Computed values

Crystal & Symmetry & Theory & Volume [Å³ per atom] \\
\hline
CuAuIn₄ & P4/mmm & r2SCAN & 22 \\
Mg₃InSc₄Ni₂ & Amm2 & r2SCAN+rVV10 & 20 \\